Simulation summary

Calculations on Ge3Ga2Si31 (Fmm2, orthorhombic) (pair in the far arrangement) with DFT-r2SCAN yield a lattice constant a of 9.398 angstrom, a lattice parameter b of 11.62 angstrom, a lattice parameter c of 28.53 angstrom and a shortest Ga–Ga distance of 3.865 angstrom.
Calculations on HfZrGe2 (Pmc21) with r²SCAN+D3(BJ) yield a volume per atom of 18.2 Å^3/atom.
Calculations on Ni substituting for Si (site 1 of 2) in BaSiO3 (R-3m) (8.33% Ni) with DFT-r2SCAN (remark: doubtful) yield a theoretical largest gap near E_F of 2.389 eV.
With HSE12s, we obtain for MnFe2Pt (I4/mmm, tetragonal) (remark: not the ground state) a density of states N(E) averaged over approximately E_F ± 0.2 eV of 0.515 states/eV per atom, a spin polarization P close to the Fermi level of -64.62 % and a maximum site-projected spin moment of 4.076 μ_B.
With PET-MAD-S 1.6+D3(BJ) (machine-learned potential), we obtain for a (100)-oriented surface of BeZnGe2As4 (I-4, tetragonal) (13.8 Å thick) a surface formation energy of 1.27 J/m2.
Calculations on Hf2NiC (Cmcm, orthorhombic) with HISS yield a density of states N(E) averaged over approximately E_F ± 0.2 eV of 0.280 states/eV per atom.
Calculations on the neutral Ac vacancy in Ac2SH4 (R-3m, rhombohedral) (cell size N_atoms = 49) with DD-r²SCANH yield a theoretical energy separation between the highest filled and lowest empty states of 1.592 eV, a total magnetization of the cell of 3 μ_B and a maximum site-projected spin moment of 0.088 μ_B.
With DFT-HSE06, we obtain for a (001)-oriented surface of Mn4GeS8 (F-43m, cubic) (9.3 Å thick) a theoretical band gap of 0.00 eV.
Calculations on the neutral Nb vacancy in ZnNbF6 (R-3, rhombohedral) (32-atom cell, μ_i = μ_i(pure element)) with DFT-PBEsol yield a formation energy E_f of 6.63 eV.
Calculations on the (010) surface of SrInSn4 (Immm) (7.0 Å film) with DFT-r2SCAN (remark: doubtful: it includes the strain energy of another functional's geometry) yield a surface formation energy of 0.61 J/m2.
With rVV10, we obtain for a sheet of InSnSe3 (P-31m) (2 layers) a VBM depth below vacuum of 5.72 eV.
With DFT (LDA), we obtain for a two-dimensional crystal of MoReSe4 (Pmmn, orthorhombic) (2-layer stack) a work function Φ of 4.46 eV.
With DFT-HSE06, we obtain for a (001)-oriented surface of CaIn2Ir4Sn4 (I-42m, tetragonal) (14.5 Å thick) a density of states N(E) averaged over approximately E_F ± 0.2 eV of 0.364 states/eV per atom.
Calculations on a (100)-oriented surface of Rb2AgVSe4 (Fddd, orthorhombic) (7.4 Å thick) with DFT-HSE06 (remark: doubtful) yield an EA of 3.58 eV.
Calculations on InGa4AlSb6 (Pm, monoclinic) with DFT-r2SCAN yield a lattice constant a of 7.608 angstrom, a lattice parameter b of 4.386 angstrom and a lattice parameter c of 10.76 angstrom.
Calculations on the (11-20) surface of MgLuAlO4 (R3m) (6.7 Å film) with BEEF-vdW yield a theoretical lowest direct bandgap of 3.276 eV.